{"formula": "Rh2In2Sn", "sg": "P-3m1", "case": "-1.5% biaxial strain in the (0001) plane", "xc": "PBEsol+DMFT", "largest lasting moment of a d shell in the paramagnet [μB]": 0.041, "largest instantaneous moment of a d shell [μB]": 1.127, "mass enhancement of the quasiparticles": 1.073}
{"formula": "rhombohedral Nb2V3Ni", "sg": "R-3m", "xc": "PBEsol+DMFT", "largest lasting moment of a d shell in the paramagnet [μB]": 0.246, "largest instantaneous moment of a d shell [μB]": 1.900, "mass enhancement of the quasiparticles": 1.274}
{"formula": "tetragonal CaCuNiP2", "sg": "I-4m2", "xc": "PBEsol+DMFT", "largest lasting moment of a d shell in the paramagnet [μB]": 0.055, "largest instantaneous moment of a d shell [μB]": 0.936, "mass enhancement of the quasiparticles": 1.145}
{"formula": "rhombohedral RuPt4", "sg": "R-3m", "xc": "PBEsol+DMFT", "largest lasting moment of a d shell in the paramagnet [μB]": 0.218, "largest instantaneous moment of a d shell [μB]": 1.608, "mass enhancement of the quasiparticles": 1.066}
{"formula": "cubic Ti2AgGa", "sg": "Fm-3m", "xc": "PBEsol+DMFT", "largest lasting moment of a d shell in the paramagnet [μB]": 0.329, "largest instantaneous moment of a d shell [μB]": 1.695, "mass enhancement of the quasiparticles": 1.403}
{"formula": "Nb3Te", "sg": "Pm-3n", "xc": "PBEsol+DMFT", "largest lasting moment of a d shell in the paramagnet [μB]": 0.090, "largest instantaneous moment of a d shell [μB]": 1.731, "mass enhancement of the quasiparticles": 1.098}
{"formula": "Nb2N", "sg": "Pnnm", "xc": "PBEsol+DMFT", "largest lasting moment of a d shell in the paramagnet [μB]": 0.050, "largest instantaneous moment of a d shell [μB]": 1.679, "mass enhancement of the quasiparticles": 1.095}
{"formula": "tetragonal NiPt", "sg": "P4/mmm", "case": "lattice fixed to that of RuPt", "xc": "PBEsol+DMFT", "largest lasting moment of a d shell in the paramagnet [μB]": 0.452, "largest instantaneous moment of a d shell [μB]": 1.077, "mass enhancement of the quasiparticles": 1.891}
{"formula": "tetragonal Cu2CoGeSe4", "sg": "I-42m", "xc": "PBEsol+DMFT", "largest lasting moment of a d shell in the paramagnet [μB]": 2.831, "largest instantaneous moment of a d shell [μB]": 2.879}
{"formula": "tetragonal Hf3Ru2Co", "sg": "P4/mmm", "xc": "PBEsol+DMFT", "largest lasting moment of a d shell in the paramagnet [μB]": 0.428, "largest instantaneous moment of a d shell [μB]": 1.488, "mass enhancement of the quasiparticles": 1.404}
{"formula": "tetragonal Fe2CoGe", "sg": "P4/mmm", "xc": "PBEsol+DMFT", "largest lasting moment of a d shell in the paramagnet [μB]": 1.697, "largest instantaneous moment of a d shell [μB]": 2.258}
{"formula": "B19 NbPt", "case": "shear strain of +5.4% between the [010] and [001] directions", "xc": "PBEsol+DMFT", "largest lasting moment of a d shell in the paramagnet [μB]": 0.169, "largest instantaneous moment of a d shell [μB]": 1.742, "mass enhancement of the quasiparticles": 1.123}
{"formula": "tetragonal Ca3LaFe4C4", "sg": "I4mm", "xc": "PBEsol+DMFT", "largest lasting moment of a d shell in the paramagnet [μB]": 0.186, "largest instantaneous moment of a d shell [μB]": 1.698, "mass enhancement of the quasiparticles": 1.174}
{"formula": "cubic MnFeNiGa", "sg": "F-43m", "xc": "PBEsol+DMFT", "largest lasting moment of a d shell in the paramagnet [μB]": 3.157, "largest instantaneous moment of a d shell [μB]": 3.403}
{"formula": "RhNiSi2", "sg": "P4mm", "xc": "PBEsol+DMFT", "largest lasting moment of a d shell in the paramagnet [μB]": 0.043, "largest instantaneous moment of a d shell [μB]": 1.132, "mass enhancement of the quasiparticles": 1.037}
{"formula": "tetragonal MnNi4", "sg": "I4/m", "xc": "PBEsol+DMFT", "largest lasting moment of a d shell in the paramagnet [μB]": 3.337, "largest instantaneous moment of a d shell [μB]": 3.540}